Computed values

| Crystal | Symmetry | Case | Functional | Remark | Result |
|---|---|---|---|---|---|
| gallium(III) antimonide | F-43m | full screw dislocation, Burgers vector 1/2⟨110⟩, line along ⟨110⟩, core structure: shuffle set, in the middle of a six-membered ring, dipole array with cores 21 Å apart | DFT-r2SCAN | not checked against measurements | minimum bond angle in the dislocation core 90 deg; θ_max at the core 131 deg; minimum relative change in atomic Voronoi volume at the dislocation core, relative to bulk -1.9 %; max. ΔV/V_bulk of the atomic Voronoi cells at the core 1.4 % |
| aluminium arsenide | F-43m | 60° perfect dislocation, Burgers vector 1/2⟨110⟩, line along ⟨110⟩, glide plane (111), core structure: glide set, with a 5/7 ring and a single period, dipole array with cores 20 Å apart | DFT-r2SCAN | not checked against measurements | smallest bond angle in the aluminum-core dislocation structure 92 deg; maximum bond angle at the Al core 141 deg; lowest Voronoi volume change per atom with respect to the bulk, Al core -6.5 %; max. ΔV/V_bulk of the atomic Voronoi cells at the Al core 18.6 % |
| aluminium antimonide | F-43m | 90-degree Shockley partial, Burgers vector 1/6⟨112⟩, line along ⟨110⟩, glide plane (111), core structure: glide set, with the double-period reconstruction, dipole array with cores 21 Å apart | DFT-r2SCAN | not checked against measurements | smallest bond angle in the aluminum-core dislocation structure 91 deg; maximum bond angle at the Al core 136 deg; lowest Voronoi volume change per atom with respect to the bulk, Al core -5.2 %; max. ΔV/V_bulk of the atomic Voronoi cells at the Al core 7.0 % |